optB88-vdW run on Ti4InAl3 (space group Cmmm) (remark: doubtful: it includes the strain energy of another functional's geometry) finished: E_f = -0.33 eV/atom
SevenNet-0 (machine-learned potential) run on Br6K3P (space group Fm-3m) finished: volume = 37.1 Å^3/atom
DFT-PBEsol run on NiRu (space group P4/mmm) finished: calculated density = 11.13 g/cm^3, avg. NN distance r_NN = 2.564 Å, lattice parameter a = 2.564 Å, unit-cell parameter c = 3.626 Å, average Ni-site bond length (12 nearest neighbors) = 2.564 Å
DFT-r2SCAN run on L12 Al3Lu (space group Pm-3m), -1% biaxial strain in the (001) plane finished: volume = 17.9 Å^3/atom
revPBE run on BaCaCd4Sb4 (space group P2/m), +3% uniaxial strain along [010] (remark: doubtful) finished: mean density of states in a window of roughly ±0.2 eV centred on E_F = 0.030 states/eV per atom
DFT-PBEsol run on Co2FeMnNi4 (space group Pmm2), +1.5% biaxial strain in the (001) plane finished: magnetization M = 1.33 Bohr magnetons per atom
DFT-r2SCAN run on HfO4Sn (space group Pmma), -4.5% biaxial strain in the (100) plane, other dimensions held finished: conduction-band effective mass = 0.69 mₑ
DFT-r2SCAN run on Hf2N5NbZr2 (space group I4/mmm) finished: volume = 11.6 Å^3/atom